Ir6CuGa5 in No. 65 by r2SCAN => resistivity times mean free path along worst axis 18.7 ×10⁻¹⁶ Ω m²
La2MgVO6 in No. 14 by r2SCAN+U => distance to the next valence band of its spin 0.00 eV
La3Mg2Co in No. 65 by r2SCAN => mean Bader charge (La) 0.76 e, mean Bader charge (Mg) -0.44 e, mean Bader charge (Co) -1.40 e
Ni6SiTe2 in No. 107 by r2SCAN => electrons per atom (filled shells, Ni 3d) 8.9, band centre from the Fermi level (filled shells, Ni 3d) -2.11 eV, electrons per atom (filled shells, Si 3p) 3.1, band centre from the Fermi level (filled shells, Si 3p) -5.03 eV, electrons per atom (filled shells, Te 5s) 1.8, band centre from the Fermi level (filled shells, Te 5s) -12.64 eV